DFT results

Task: estimate the DFT (PBE) result for BaZnSi (P63/mmc).
Answer: mass density 4.71 g/cm3, signed distance to the hull of all other phases (positive above) -41 meV atom⁻¹, cohesive energy of the solid 2.91 eV per atom and DOS at E_F 0.28 per eV per atom

Task: estimate the DFT (r2SCAN) result for Cs3Sc(AsO4)2 (P-3m1).
Answer: mass density 4.78 g/cm3, signed distance to the hull of all other phases (positive above) -19 meV atom⁻¹ and cohesive energy of the solid 4.63 eV per atom

Task: estimate the r2SCAN+D4 result for TiNF (R-3m).
Answer: mass density 4.29 g/cm3 and signed distance to the hull of all other phases (positive above) 144 meV atom⁻¹

Q: What does DFT (PBE) give for CsOs2P2 (I4/mmm)?
A: The mass density is 8.24 g/cm3, the cohesive energy of the solid is 5.27 eV per atom and the DOS at E_F is 0.52 per eV per atom.